First-principles data

formula & symmetry & case & theory & result \\
\hline
Zr3HfSe8 & C2/m & -1.2% uniaxial strain along [100] & DFT (PBEsol) & strain-induced change in total energy 0.763 meV/atom; applied uniaxial stress (σ > 0 for tension) -0.775 GPa \\
alpha-quartz SiO2 & - & +1.6% biaxial strain in the (0001) plane & DFT (PBE) & strain-induced change in total energy 1.203 meV/atom; average in-plane normal stress (+ tensile, − compressive) 1.236 GPa \\
BiLaO3 & R3c & -1% uniaxial strain along [0001] & SevenNet-l3i5+D3(BJ) (machine-learned potential) & strain-induced change in total energy 0.221 meV/atom; applied uniaxial stress (σ > 0 for tension) -0.424 GPa \\
Ta2YLaO8 & P2 & +1.6% uniaxial strain along [001], other dimensions held & SevenNet-l3i5+D3(BJ) (machine-learned potential) & strain-induced change in total energy 2.644 meV/atom; applied uniaxial stress (σ > 0 for tension) 4.062 GPa \\
Cu2O & Pn-3m & +3% uniaxial strain along [111] & PET-OMat-S (machine-learned potential) & strain-induced change in total energy -1.162 meV/atom; applied uniaxial stress (σ > 0 for tension) -0.326 GPa \\
HT-CoLiO2 & - & +0.5% uniaxial strain along [0001] & PET-OMAD-S (machine-learned potential) & strain-induced change in total energy 0.125 meV/atom; applied uniaxial stress (σ > 0 for tension) 1.062 GPa \\
InAl3 & I4/mmm & +2% biaxial strain in the (001) plane & PET-OMat-S (machine-learned potential) & strain-induced change in total energy 2.711 meV/atom; average in-plane normal stress (+ tensile, − compressive) 1.164 GPa \\
TiPtSi & Pnma & -2% biaxial strain in the (010) plane & PET-MAD-S 1.6 (machine-learned potential) & strain-induced change in total energy 11.69 meV/atom; average in-plane normal stress (+ tensile, − compressive) -6.773 GPa \\
Al5InSb6 & P31m & +2% biaxial strain in the (0001) plane & PET-OMat-S (machine-learned potential) & strain-induced change in total energy 7.655 meV/atom; average in-plane normal stress (+ tensile, − compressive) 1.931 GPa \\
NbZr3N4 & Cmmm & +2.25% shear strain between [001] and [100] & PET-OMAD-S (machine-learned potential) & strain-induced change in total energy 3.993 meV/atom; shear stress 4.976 GPa \\
SnCSi6 & P-42m & +2.25% uniaxial strain along [001], other dimensions held & SevenNet-l3i5 (machine-learned potential) & strain-induced change in total energy 3.562 meV/atom; applied uniaxial stress (σ > 0 for tension) 2.661 GPa \\
Ge2Y2Te5 & P-3m1 & +1.5% biaxial strain in the (0001) plane & rev-vdW-DF2 & strain-induced change in total energy 2.984 meV/atom; average in-plane normal stress (+ tensile, − compressive) 1.076 GPa \\
Pt5PdGe2Si & Amm2 & +2.4% biaxial strain in the (001) plane, other dimensions held & MACE-MPA-0 (machine-learned potential) & strain-induced change in total energy 19.26 meV/atom; average in-plane normal stress (+ tensile, − compressive) 7.576 GPa \\
KMgScN2 & P-4m2 & +2.4% uniaxial strain along [001] & PBE+rVV10L & strain-induced change in total energy 2.071 meV/atom; applied uniaxial stress (σ > 0 for tension) 1.521 GPa \\
AlGaN2 & P3m1 & -1.5% biaxial strain in the (0001) plane & PET-OMAD-S (machine-learned potential) & strain-induced change in total energy 6.765 meV/atom; average in-plane normal stress (+ tensile, − compressive) -6.735 GPa \\
Ti4HfN5 & I4/m & -3% biaxial strain in the (100) plane & GFN1-xTB (tight binding) & strain-induced change in total energy 21.55 meV/atom; average in-plane normal stress (+ tensile, − compressive) -13.76 GPa \\
Mo3SSe3Te2 & - & 2D sheet, +1% biaxial strain in its plane & DFT (PBEsol) & strain-induced change in total energy 2.380 meV/atom; average in-plane stress σ_2D (+ tensile, − compressive) 1.280 N/m \\
Mg3ZnO4 & Pm-3m & +1.5% shear strain between [001] and [110] & SevenNet-0 (machine-learned potential) & strain-induced change in total energy 0.657 meV/atom; shear stress 1.436 GPa \\
Sr2PdO3 & Immm & -0.75% biaxial strain in the (100) plane & DFT (PBE) & strain-induced change in total energy 1.646 meV/atom; average in-plane normal stress (+ tensile, − compressive) -2.137 GPa \\
NbSSe & - & 2D sheet, +1% biaxial strain in its plane & PET-OMat-S (machine-learned potential) & strain-induced change in total energy 2.496 meV/atom; average in-plane stress σ_2D (+ tensile, − compressive) 1.127 N/m \\
Al16Co7Zr6 & Fm-3m & -1% uniaxial strain along [001] & PET-MAD-S 1.6 (machine-learned potential) & strain-induced change in total energy 0.659 meV/atom; applied uniaxial stress (σ > 0 for tension) -1.457 GPa \\
Al4GaInN6 & Cm & -2.25% uniaxial strain along [010] & SevenNet-l3i5 (machine-learned potential) & strain-induced change in total energy 4.889 meV/atom; applied uniaxial stress (σ > 0 for tension) -6.058 GPa \\
GaLuO3 & P6_3/mmc & -2.4% biaxial strain in the (11-20) plane, other dimensions held & PET-MAD-S 1.6 (machine-learned potential) & strain-induced change in total energy 18.35 meV/atom; average in-plane normal stress (+ tensile, − compressive) -10.84 GPa \\
Bi2Sr2O4BrCl & Amm2 & -1.5% biaxial strain in the (001) plane & PET-MAD-S 1.6 (machine-learned potential) & strain-induced change in total energy 3.938 meV/atom; average in-plane normal stress (+ tensile, − compressive) -2.046 GPa \\